Ta4C2SbAs [P-6m2] | PBEsol | C33: 357.9 GPa | C44: 131.2 GPa | ν (Hill average): 0.281 | aggregate compressional wave velocity V_P: 5.221 km s⁻¹ | transverse elastic wave velocity in the polycrystal: 2.882 km s⁻¹ | elastic-constant Debye temperature T_D: 390.5 K
(11-20) Cu2NiRh surface [R-3m], 5.1 Å film | r2SCAN | γ_surf: 2.13 J m⁻²
FeLa2LiO6 [R-3] | HLE17 (remark: not the ground state) | highest spin magnetic moment among all atomic sites: 2.657 μ_B
La4Sc, (110) film, about 8 Å thick ({100} on the underlying cubic axes) | vdW-DF-cx | calculated VBM–CBM gap: 0.00 eV